crystal, space group, system, theory, remark, result
gas-phase reaction Be(OEt)2 → BeH(OEt) + MeCHO, -, -, transition-state theory on PBE0-D3(BJ), not checked against measurements; the saddle lies below the separated products, log10(k∞/s⁻¹) at 200 °C -7.5; log10(k∞/s⁻¹) at 300 °C -3.8; log10(k∞/s⁻¹) at 400 °C -1.2
single Br dopant replacing a host atom 4.4 Å under the Mo(110) surface, -, -, BEEF-vdW on rescaled rev-vdW-DF2 geometries, the same calculation in rev-vdW-DF2 missed its lab check on pure metals, "Br-for-Mo substitutional energy with μ(Br) = E(HBr, gas) − ½E(H2, gas) and μ(Mo) = E(solid Mo) per atom 3.75 eV"
amorphous InGaZnO4 (cooled at 270 K/ps), -, "13 O atoms (those within 4 Å of the defect) at an O vacancy holding one H (charge -1; as H on metal; the missing O was bonded to 2 In, 1 Ga and 1 Zn; nearest metals Zn at 1.8 Å, In at 1.8 Å, Ga at 1.9 Å, In at 2.7 Å and Ga at 3.3 Å)", DFT-r2SCAN, "not checked against measurements; a learned potential made the glass; it may ionize in a larger cell; metals trap two of the electrons, and in HSE06 such forms are almost never as stable as charge +1; includes a lasting rearrangement of the glass; without the cell's charged background, about 0.2 eV higher per unit of positive charge", average initial-state O 1s core-level binding energy shift relative to the same atoms in the defect-free structure -0.09 eV
adsorbed Mo(NH)Cl on β-phase Mo2N(001) with a mixed Mo–N termination, -, -, r²SCAN+rVV10//rev-vdW-DF2, the same calculation in rev-vdW-DF2 missed its lab check, "formation energy (reference phases: Mo(s), HCl(g), NH3(g), H2(g)) -1.83 eV"
clean monoclinic ZrO2(-111) slab, -, "F atom (bonded to Zr of the surface) of reacted hexafluorobutadiene (split into C4F4 (on O and Zr) and 2 × F (on Zr)), surface coverage 0.75 nm⁻²", PBEsol ΔSCF on r²SCAN+rVV10 geometries, not checked against measurements; other products may be lower, F 1s XPS chemical shift with respect to the F atom of gas-phase C4F6 that is bound to C and lies 1.31 Å from its non-hydrogen neighbour -5.89 eV
CeMg2Si2-type Pd2BaAs2, -, r2SCAN-optimized geometry, LAK + Boltzmann transport with a constant relaxation time, the same calculation in r2SCAN missed its lab check on Hall coefficients for a constant mean free path, "normal Hall coefficient at 295 K (low field along a, negative for n-type conduction) 2.78 ×10⁻¹⁰ m³/C; ordinary weak-field Hall coefficient at 295 K with the field along the c axis (negative for electron-like carriers) -0.629 ×10⁻¹⁰ m³/C; ordinary ⟨RH⟩ (295 K, B → 0, orientation average) 1.64 ×10⁻¹⁰ m³/C"
bare Cu(111) surface, -, "reaction HfCp2Me2 → C12H15Hf* + H* (by C-H scission; HfCp2Me2 = bis(cyclopentadienyl)dimethylhafnium), lateral cell area: 0.88 nm²", r²SCAN+rVV10, -, "Bader atomic charge of the C atom taking part in the reaction, at the transition state -0.34 e; Bader atomic charge of the H atom taking part in the reaction, at the transition state -0.10 e"
the reaction cyclo[CH2CH2CH2CHCHCH]* → chd* + H* on Si-terminated C49-TiSi2(021) (axes a < c < b), -, "chd: 1,3-cyclohexadiene", harmonic transition-state theory on rev-vdW-DF2, this method missed its lab check on barriers; the surface itself rearranges, decadic logarithm of the forward rate coefficient in s⁻¹ at 200 °C 3.2; decadic logarithm of the forward rate coefficient in s⁻¹ at 300 °C 5.1; decadic logarithm of the forward rate coefficient in s⁻¹ at 400 °C 6.5
bcc Mo(110) / 4 atomic planes of Mo2N (fcc metal with ordered N in half of its octahedral holes)(001) / bcc Mo(110) junction, -, "layers named in order from the bottom, domain matching 8:3:8 in surface cells, strain within 3.2%, close-packed rows offset in azimuth by 8° then 8° relative to the preceding layer", PBEsol + Landauer transport, the same calculation in r2SCAN missed its lab check on sharp joins of pure metals; an idealized interface; a layer is distorted or partly rebuilt; a lower structure may exist, "specific resistance 2.15 fΩ m²; ⟨R⟩, average electron reflection probability 72.2 %; Landauer conductance per unit area 0.3358 ×10¹⁵ S/m²"
Ag, Fm-3m, "In-Zn pair (In on Ag's site and Zn on Ag's site), 108-site supercell, 5.03 Å apart, on lattice sites 5.03 Å apart, sharing 2 host neighbours", DFT-r2SCAN, this method missed its lab check on indium's pairs in Cu and Ag, "E_bind (> 0 attractive, < 0 repulsive) 0.008 eV"
"anatase TiO2:Gd,Ta (1 Gd and 1 Ta at Ti sites, 8-formula-unit cell)", -, "lowest-energy configuration found, zero stress, space group P1", r²SCAN+rVV10, not checked against measurements, CN_eff(Gd) 5.8; maximum displacement of gadolinium atoms from their ideal sites 0.09 Å; average Ta–ligand bond length 1.972 Å; shortest bond distance involving tantalum 1.919 Å; CN_eff(Ta) 5.9; maximum displacement of tantalum atoms from their ideal sites 0.15 Å
Ru in place of one Ir atom 0.3 Å below the Al/Ir-terminated IrAl(110) surface, -, -, r²SCAN+rVV10 on rescaled rev-vdW-DF2 geometries, the same calculation in rev-vdW-DF2 missed its lab check on pure metals, substitution energy of Ru for Ir relative to bulk Ru and bulk Ir 0.80 eV; ΔE_seg (this site minus the equivalent site at 4.4 Å depth) 0.65 eV
wurtzite Al0.67Sc0.33N doped with Zn on 12.5% of cation sites and charge-compensated by vacancies on 4.17% of the N sites, -, "stress-free, single Al26Sc16Zn6N46 special quasirandom structure, collective polarization reversal through the hexagonal-BN-like intermediate", DFT-r2SCAN, not checked against measurements, "transition-state energy for polarization switching, relative to the initial polar state 55.9 meV per formula unit; energy of the switched state relative to the initial state, with the dopant sites unchanged 23.6 meV per formula unit"
HfZrO4, Pc, "C on O's site next to C on O's site, polar orthorhombic phase, Hf and Zr in alternate (001) planes, charge 0, on the O site with 2 Hf at 2.12 to 2.24 Å and 2 Zr at 2.15 to 2.26 Å and the O site with 2 Hf at 2.13 to 2.25 Å and 2 Zr at 2.13 to 2.26 Å", DFT-r2SCAN, such values missed their lab check, "initial-state shift in O 1s core-electron binding energy (ΔCEBE) from its perfect-crystal value, for a single atom 2.7 Å from the defect center -0.07 eV; ΔEB(O 1s) relative to the perfect crystal (initial state, mean of 2 atoms 2.9 Å from the defect centre) 0.08 eV; initial-state O 1s core-level binding-energy shift relative to the perfect crystal (single atom 3.0 Å from the defect center, lower value of the 2 inequivalent sites at that distance) -0.12 eV; O 1s BE shift vs. defect-free bulk in the initial-state approximation (single atom 3.0 Å from the defect centre, higher-valued of 2 environments at this distance) -0.05 eV; initial-state ΔEB(O 1s) w.r.t. perfect crystal (avg. of 2 atoms at r = 3.1 Å from defect center, lower-valued of 2 site types at this r) -0.06 eV; O 1s BE shift vs. defect-free bulk in the initial-state approximation (single atom 3.1 Å from the defect centre, higher-valued of 2 environments at this distance) 0.04 eV"
"AlMe2(OiPr) adsorbed on hydroxylated monoclinic HfO2(-111), with 2.3 terminal OH, 2.3 bridging OH and 2.3 H2O per nm²", -, 0.76 intact molecules per nm², r²SCAN+rVV10, -, closest bonding distance of adsorbate O to surface Hf 2.20 Å; closest bonding distance of adsorbate Al to surface O 1.86 Å; largest Δd(Al-O) on adsorption 0.140 Å; largest Δd(C-O) on adsorption 0.028 Å; largest Δd(Al-C) on adsorption 0.026 Å
gas-phase dissociative electron attachment e⁻ + Ru(CO)3(tBu-dad) → Ru(CO)2(tBu-dad)⁻ + CO, -, "tBu-dad: 1,4-di-tert-butyl-1,4-diazabutadiene", ωB97M-V//ωB97X-D3(BJ), not checked against measurements, "Eth (thermochemical, 0 K) -0.46 eV"
aqueous equilibrium [B(OH)4]⁻ + C3H4O4 ⇌ [B(C3H2O4)(OH)2]⁻ + 2 H2O, -, "ligand, in any protonation state: malonate", ωB97M-V/SMD//B3LYP-D4 with 12 explicit outer waters plus a DLPNO-CCSD(T) correction found without them, "not checked against measurements, and ωB97M-V/SMD's mean absolute error on binding constants is 1.8 log units", log_10 K (25 °C) 8.0
the reaction Al(hfac)I2* → Al(hfac)I* + I* on Al-terminated θ-CuAl2(001), -, hfac: hexafluoroacetylacetonate, RPBE//rev-vdW-DF2, an adsorbate has partly split; an earlier saddle may be higher; the top lies below the separated reactants or products, energy barrier for the surface reaction from the adsorbed initial state -0.10 eV
gas-phase reaction CoCp(CO) + Si(OH)(NH2)3 → CoH(OSi(NH2)3)Cp(CO), -, second reactant: a molecular model of a silanol on nitride; surface modeled: silicon nitride, transition-state theory with Eckart tunneling on PBE0-D3(BJ)//ωB97X-D3(BJ), "not checked against measurements; needs a change of spin, so may be far slower", log10 of the singlet-channel high-pressure limiting rate coefficient in cm³ molecule⁻¹ s⁻¹ at 100 °C -30.9; log10 of the singlet-channel high-pressure limiting rate coefficient in cm³ molecule⁻¹ s⁻¹ at 200 °C -28.0; log10 of the singlet-channel high-pressure limiting rate coefficient in cm³ molecule⁻¹ s⁻¹ at 300 °C -26.1; log10 of the singlet-channel high-pressure limiting rate coefficient in cm³ molecule⁻¹ s⁻¹ at 400 °C -24.7
otherwise clean GaN(10-10), -, "reaction In(CH3)3(g) + NH2* → NH(In(CH3)2)* + CH4(g) (exchange with a surface group; the two bonds swap partners) at a surface Ga atom, a neighbouring N bears H, 1.32 nm² cell", transition-state theory on ωB97M-V//r²SCAN+rVV10, not checked against measurements; a lower path may exist; other bonds change too, "log10(rate/s⁻¹) per free site from the gas at 1 Torr, 700 °C -2.2; log10(rate/s⁻¹) per free site from the gas at 1 Torr, 900 °C -1.9; log10(rate/s⁻¹) per free site from the gas at 1 Torr, 1100 °C -1.7"
a-In-Ga-Zn-O (In:Ga:Zn = 5:1:3) containing an O_i defect, -, "Fermi energy at the conduction band edge, ½O2 reference, site relaxing to an O–O peroxide dimer in the 0 charge state, with Zn at 1.97 Å and In at 2.35 Å on one end, two In at 2.11 and 2.16 Å on the other", DFT-HSE06, "a learned potential made the glass; not checked against measurements, and a related check on crystals missed; a single hole may be bound too weakly; one site in one model", formation energy in charge state -1 0.81 eV
pristine Ru(0001), -, "ordered monolayer of the sulfonic acid C4H10O3S (R-SO3H → RSO3* + ½ H2, R = butyl), areal density 4.54 nm⁻², 2-molecule supercell", rev-vdW-DF2, this kind of calculation missed its lab check; such tilts were far too large, avg. tail tilt vs. surface normal 41 °
AlF adsorbed on Al-terminated Al3Ti(110), -, -, rev-vdW-DF2, this method missed its lab check, "adsorption energy E_ads (negative = bound) -1.86 eV; reaction energy of formation from solid aluminum, gaseous HF and gaseous H2 -1.81 eV"
perovskite BaTiO3, -, "(001) film at +3% biaxial strain, space group Amm2", HSE06 on r²SCAN+rVV10 geometries, not checked against measurements, calculated bandgap 3.97 eV
oxidation of the germanium model compound Ge(GeH3)F2–GeH3 at its Ge–Ge bond by the HO2⁻ anion in water, -, "1 M etchant, +3 explicit H2O, multi-step oxidation", ωB97M-V/C-PCM//B3LYP-D4, "this method missed its lab check; probably too high, as this functional overestimates saddles with a long O-O bond", "relative Gibbs energy of TS2 at 25 °C (forming Ge-O, breaking Ge-Ge and O-O, transferring H, separated reactants = 0) 45.2 kJ/mol"
clean (100) surface of TiN, -, "C atom (bonded to H and 2 C; one of 3 alike) of intact adsorbed benzaldehyde, surface coverage 0.86 nm⁻²", r²SCAN+rVV10, -, C–H bond length 1.09 Å; shortest C–C bond 1.37 Å; longest C–C bond 1.43 Å; height h above the top non-H atom of the adsorbate-free slab 2.7 Å
the gas-phase reaction Rh(thd)(CO)2 → Rh(CO)2 + thd, -, "thd: 2,2,6,6-tetramethyl-3,5-heptanedionato", ωB97M-V//PBE0-D3(BJ), not checked against measurements, "enthalpy of bond dissociation at 298 K 411.5 kJ/mol; free energy change ΔG for the reaction at 298 K, 1 bar 339 kJ/mol; free energy change ΔG for the reaction at 500 K, 1 bar 288 kJ/mol; free energy change ΔG for the reaction at 700 K, 1 bar 238 kJ/mol"
an O vacancy with added H near the interface of amorphous HfO2 on amorphous In2O3, -, 1.3 Å into the amorphous In2O3 from interface 1, DFT-HSE06, one site in one model; one charge is only metastable; the glass itself may hold the carrier; the passivant doesn't stay bonded at the defect; its depth differs with its charge; this method missed its lab check, "Et − Ev (+3/+1), a-In2O3 2.85 eV"
a-SiO2 with a surface OH coverage of 4.1 per nm², -, "reaction [C2HN3]H* + RuO4 → [C2HN3]ORuO2(OH)* at a full inhibitor layer of 1,2,4-triazole (bound by triazole + OH* → C2H2N3* + H2O; 3.4 per nm²), A = 1.45 nm², P = 10 Pa", transition-state theory on optB88-vdW//r²SCAN+rVV10, not checked against measurements; one patch of a glass that a learned potential made; the slab has a lower form; with estimated vibrations, "base-10 logarithm of the per-site net rate in s⁻¹ at 150 °C, assuming no competing reactions -6.8; base-10 logarithm of the per-site net rate in s⁻¹ at 250 °C, assuming no competing reactions -5.4; base-10 logarithm of the per-site net rate in s⁻¹ at 350 °C, assuming no competing reactions -4.5"
a-In–Ga–Zn–O with cation ratio In:Ga:Zn = 3:1:1, -, "Ga atom (bonded to 4 O; 3.83 Å from the defect) at an O vacancy (charge 0; the missing O was bonded to 2 In and 2 Zn; nearest metals In at 1.7 Å, Zn at 2.1 Å, In at 2.2 Å, Zn at 2.6 Å and Ga at 3.2 Å)", LAK on r²SCAN geometries, "such values missed their lab check; a learned potential made the glass; the sign means little, as η is near 1", C_Q(⁷¹Ga) 22.0 MHz
Co + Re system (two neutral atoms in free space), -, "lowest electronic state found, relative to the separated-atom limit", scalar-relativistic Hartree-Fock, not checked against measurements, two-body interaction energy at 0.7 Å separation 713.9 eV; two-body interaction energy at 0.8 Å separation 398.6 eV; two-body interaction energy at 0.9 Å separation 231.5 eV
the gas-phase dissociative ionization e⁻ + Hacnac → acnac⁺ (rearranged) + H + 2 e⁻, -, "parent molecule: 4-methylamino-3-penten-2-one, acnac: the neutral radical of the 4-methylamino-3-penten-2-onato ligand", B2GP-PLYP-D3(BJ)//ωB97X-D3(BJ), this method's mean absolute error is over its lab check's limit, "Eth (thermochemical, 0 K) 10.08 eV"